Calculated properties

Formula  Symmetry  System  Theory  Result  experiment
BaW$_{6}$Br$_{3}$Cl$_{11}$  P2$_{1}$  (110)-oriented surface  r2SCAN  surface formation energy 0.11 J/m^2  -
Sc$_{6}$ZrN$_{7}$  R$\bar{3}$m  -  r2SCAN  lowest principal value of ρ$_{e}$-ph at 300 K from the r2SCAN functional 23.07 μΩ-cm; resistivity anisotropy ρ$_{max}$/ρ$_{min}$ (r2SCAN) 1.50; phonon contribution to the resistivity at 77 K (Ziman formula, r2SCAN meta-GGA) 1.18 μΩ-cm; temperature coefficient of resistivity (TCR) due to electron-phonon scattering at 300 K 0.494 % per K; Drude mean free time of electrons at 300 K from the r2SCAN functional 17.3 fs; r2SCAN plasma frequency 3.30 eV  -
omega-phase Zr  -  (11$\bar{2}$1)-oriented surface  r2SCAN+D4  vacuum work function 3.39 eV  Zr (P63/mmc): work function 4.21 eV (polycrystal, thermionic)
HfNbRe2  Fm-3m  -  r2SCAN+rVV10  magnetization M 0.00 Bohr magnetons per atom  -